We ran r²SCAN on RbNpO4 [P21/c] and found that its formation enthalpy is -2.6 eV per atom. We ran r²SCAN on Tm2ReC2 [Pnma] and found that its formation enthalpy is -0.6 eV per atom. We ran r²SCAN on NiRh6Al5 [#65] and found that its formation enthalpy is -1.0 eV per atom. We ran r²SCAN on Zr2Pd8Si [#71] and found that its formation enthalpy is -0.7 eV per atom. When C4H2Ag2O4 [#14] is calculated with r²SCAN+rVV10, the formation enthalpy is -0.5 eV per atom. When Tl3Np3PuSe8 [#166] is calculated with r²SCAN+rVV10, the formation enthalpy is -1.4 eV per atom. When Mg2Ir2Zn [#127] is calculated with r²SCAN, the formation enthalpy is -0.3 eV per atom. When Ba2UTiS6 [#12] is calculated with r²SCAN+rVV10, the formation enthalpy is -2.0 eV per atom. We ran r²SCAN on Pd5B [Cm] and found that its formation enthalpy is -0.1 eV per atom. We ran r²SCAN on Y2BiPuO8 [Cmmm] and found that its formation enthalpy is -2.7 eV per atom. When FrYZnSe3 [#63] is calculated with r²SCAN+rVV10, the formation enthalpy is -1.6 eV per atom. We ran r²SCAN+U on Mg14CoAlO16 [#123] and found that its formation enthalpy is -2.9 eV per atom. When Mg2HfZr [#11] is calculated with r²SCAN, the formation enthalpy is 0.0 eV per atom. When Rb3Ag2CaCl9 [#164] is calculated with r²SCAN+rVV10, the formation enthalpy is -1.7 eV per atom. When KIn(SeO4)2 [#148] is calculated with r²SCAN, the formation enthalpy is -1.2 eV per atom. When Cs6PdBi2 [#166] is calculated with r²SCAN+rVV10, the formation enthalpy is -0.4 eV per atom. We ran r²SCAN+U on Ba4TiRe2O12 [#166] and found that its formation enthalpy is -2.8 eV per atom. We ran r²SCAN on CsCu2Sc3Se6 [#12] and found that its formation enthalpy is -1.5 eV per atom. When NaSb3F10 [#173] is calculated with r²SCAN, the formation enthalpy is -2.6 eV per atom. We ran r²SCAN on CaCuZn3 [#63] and found that its formation enthalpy is -0.2 eV per atom. When CaScTaIr2 [I-4m2] is calculated with r²SCAN, the formation enthalpy is -0.7 eV per atom. When AgCo2GaF8 [C2/m] is calculated with r²SCAN+U, the formation enthalpy is -2.3 eV per atom. We ran r²SCAN+rVV10 on GePS [#52] and found that its formation enthalpy is -0.2 eV per atom. When Nb4WSi3 [#140] is calculated with r²SCAN, the formation enthalpy is -0.6 eV per atom.